Calculated properties

With r2SCAN-L, we obtain for Ir₃Pb₂Al (space group P4/mmm) a density of states within about 0.2 eV of the Fermi level of 0.480 states/eV per atom.